Ta2W3MoC6 in Cm / PBEsol / a-axis length 5.883 Å / lattice constant b 5.677 Å / cell parameter along the c axis 7.768 Å / theoretical density 14.10 g/cm³ / average nearest-neighbor distance ⟨dNN⟩ 2.196 Å / β angle of the conventional unit cell 100.9 °
monoclinic Ga3 Lu1 O6 in Cm, (010) plane strained biaxially by -1.2% / PBE / a-axis length 12.68 Å / lattice constant b 3.230 Å / cell parameter along the c axis 5.955 Å / theoretical density 6.706 g/cm³ / average nearest-neighbor distance ⟨dNN⟩ 1.902 Å / min. Lu–1NN distance 2.123 Å
trigonal C1 Nb1 Ta1 in P3m1, uniaxial strain ε = -3% along [0001] / PBE / a-axis length 3.151 Å / cell parameter along the c axis 24.15 Å / theoretical density 11.43 g/cm³ / average nearest-neighbor distance ⟨dNN⟩ 2.190 Å / min. Ta–1NN distance 2.187 Å / distance from Ta to its farthest first-shell neighbor 2.193 Å
rhombohedral ordered Ge0.5Si2.5N4 in R-3m, external pressure of 6 GPa / PBE / a-axis length 5.523 Å / cell parameter along the c axis 13.60 Å / theoretical density 4.509 g/cm³ / average nearest-neighbor distance ⟨dNN⟩ 1.814 Å / min. N–1NN distance 1.774 Å / distance from N to its farthest first-shell neighbor 1.953 Å
Mo2IrCo in P3m1, +0.5% biaxial strain in the (0001) plane / PBEsol / a-axis length 2.723 Å / cell parameter along the c axis 8.694 Å / theoretical density 13.17 g/cm³ / average nearest-neighbor distance ⟨dNN⟩ 2.589 Å / min. Ir–1NN distance 2.606 Å / distance from Ir to its farthest first-shell neighbor 2.723 Å
GeBi2Sb2Te7 in P3m1, +0.5% biaxial strain in the (0001) plane / rev-vdW-DF2 / a-axis length 4.368 Å / cell parameter along the c axis 23.70 Å / theoretical density 6.901 g/cm³ / average nearest-neighbor distance ⟨dNN⟩ 3.060 Å / min. Sb–1NN distance 3.037 Å / distance from Sb to its farthest first-shell neighbor 3.202 Å
orthorhombic Cu3 Li1 Ni3 Sn1 in Amm2 / r2SCAN / a-axis length 4.190 Å / lattice constant b 5.186 Å / cell parameter along the c axis 9.044 Å / theoretical density 8.321 g/cm³ / average nearest-neighbor distance ⟨dNN⟩ 2.510 Å
monoclinic Cr1 Ge3 Li1 O8 in Pc / PBE+U / a-axis length 7.477 Å / lattice constant b 5.581 Å / cell parameter along the c axis 10.81 Å / β angle of the conventional unit cell 128.9 °